Computed values

bare TiN(100) versus amorphous SiO₂ with 4.1 OH per nm², initial uptake of HfCl4 with no inhibitor, partial pressure of the precursor: 10 Pa
functional: transition-state theory on optB88-vdW//r2SCAN+rVV10 (no better than guessing on published processes)
remark: r2SCAN+rVV10 missed its lab check on sticking probabilities; first steps on ideal surfaces, not a film's selectivity; one patch of a glass that a learned potential made; the slab has a lower form; this approach missed its lab check on selectivity; uptake on TiN(100) may be too high
decades of uptake selectivity, TiN(100) over SiO₂, at 150 °C: 0.0
decades of uptake selectivity, TiN(100) over SiO₂, at 250 °C: 0.0
decades of uptake selectivity, TiN(100) over SiO₂, at 350 °C: 0.1